First-principles data

Q: What does r²SCAN give for hexagonal InPd2La [P6_3/mmc] (DFT-r2SCAN optimised crystal structure)?
A: The v_F (Fermi-surface average) is 6.53 ×10⁵ m/s.

Q: What does r2SCAN+SOC give for orthorhombic Cu4Zr3Si4 [Immm] (r2SCAN-relaxed structure, a < b < c)?
A: The v_F (Fermi-surface average) is 4.41 ×10⁵ m/s.